First-principles data

Task: estimate the PBEsol on HSE06 geometries result for the complex formed by a missing C atom and a missing C atom (v_C–v_C) in 4H-SiC (P63mc, hexagonal) (4H polytype, charge -1, spin 1/2, on the quasi-cubic site of C and the quasi-cubic site of C, about C1 symmetry, nucleus: C with 4 Si at 1.88 Å, 1.88 Å from the atom with the most spin).
Answer: isotropic ¹³C hyperfine coupling a 14.8 MHz, axial ¹³C hyperfine coupling b (A∥ = a + 2b) 2.81 MHz and net spin on the atom (in its Voronoi cell) 0.032 electrons

Q: What does transition-state theory on rev-vdW-DF2//r²SCAN+rVV10 give for MoCl5 adsorbed on a full inhibitor layer of acetylacetone (enol) (bound by Hacac + OH* → C5H7O2* + H2O; 3.3 per nm²), less one molecule per cell, on a-HfO2 with an OH site density of 6.7 sites/nm² (supercell area of 1.19 nm²) (remark: not checked against measurements; one patch of a glass that a learned potential made; with estimated vibrations)?
A: The Arrhenius activation energy of molecular desorption (400 °C) is 0.57 eV, the log10 of the rate constant of molecular desorption in s⁻¹ (250 °C) is 11.0, the log10 of the rate constant of molecular desorption in s⁻¹ (400 °C) is 12.3 and the log10 of the rate constant of molecular desorption in s⁻¹ (550 °C) is 13.0.

Q: What does PBEsol on r²SCAN geometries give for vacancy-mediated migration of Au in hexagonal Ti5Si3 (P63/mcm, hexagonal) (on the Ti sublattice, in a pair with one Ti vacancy) (remark: the same calculation in r2SCAN missed its lab check)?
A: The activation energy of diffusion at a fixed vacancy concentration is 2.47 eV.

Task: estimate the r²SCAN+rVV10 result for an isolated slab with 6 metal-atom layers built from bulk ferroelectric Pca21 Hf0.5Zr0.5O2 in the (010) orientation (Ps along c, interleaved Hf and Zr atomic layers, double-sided NH3 adsorption, 1 per side per 27 Å² cell) (remark: not checked against measurements).
Answer: spacing between cation layers 1 and 2 (counted from the surface, mean of both faces) 2.273 Å, spacing between cation layers 2 and 3 (counted from the surface, mean of both faces) 2.701 Å and spacing between cation layers 3 and 4 (counted from the surface, mean of both faces) 2.328 Å

Task: estimate the r²SCAN-D4//ωB97X-D3(BJ) result for cleavage of the GeF3–OH bond in gas-phase GeF3(OH) (remark: not checked against measurements).
Answer: bond dissociation energy at 0 K 4.21 eV

Task: estimate the PBEsol on r²SCAN+rVV10 geometries result for I41/amd TiO2 (anatase) as a freestanding (100) slab 8 cation layers thick (2×1 lateral supercell (A = 72 Å²), top and bottom surfaces each carrying 10 H2O) (remark: not checked against measurements; some molecules are loosely bound and turn easily; sensitive to the arrangement of H).
Answer: magnitude of the difference between its faces' vacuum levels 0.00 eV

Q: What does PBE0-D3(BJ)//ωB97X-D3(BJ) give for the gas-phase dissociative electron attachment e⁻ + OsOF → OsF + O⁻ (remark: not checked against measurements; includes a large, rough spin-orbit shift)?
A: The thermochemical threshold energy at 0 K is 4.48 eV.

Task: estimate the LDA result for wurtzite Al0.75Sc0.25N with Hf on 6.25% of the cation sites and compensating vacancies on 2.08% of the cation sites ((0001) film at -2% biaxial strain, one quasi-random Al32Sc12Hf3N48 cell, single domain) (remark: not checked against measurements).
Answer: piezoelectric constant e33 2.54 C/m², piezoelectric constant e31 -0.78 C/m², piezoelectric constant e15 -0.38 C/m² and piezoelectric constant e31,f of a clamped film -2.31 C/m²